Task: estimate the HISS result for AlY2Si2 [#71] (+1% biaxial strain in the (001) plane, other dimensions held).
Answer: wavenumber of the lowest-lying optical phonon at the Brillouin zone centre (negative if imaginary) 144.9 1/cm

Q: What does vdW-DF-cx give for ordered ScSe0.5S0.5 [#166]?
A: The calculated Eg is 0.00 eV.

Task: estimate the PET-OMat-S (machine-learned potential) result for Al2InNAs2 [#44].
Answer: cell volume per atom 20.2 Å^3/atom

Task: estimate the PBEsol result for Al2InNP2 [#8].
Answer: bulk modulus B 99 GPa